Computed values

Task: estimate the SCAN result for a neutral molybdenum monovacancy (VMo) in A15 Mo3Ge (32-atom simulation cell, Ge-rich chemical potentials) (remark: doubtful: it includes the strain energy of another functional's geometry).
Answer: formation energy 1.6 eV

Q: What does PET-OMAD-S (machine-learned potential) give for the (11-20) surface plane of Al2GaN2P (space group P3m1, No. 156) (5.0 Å thick film)?
A: The surface energy is 1.1 J/m².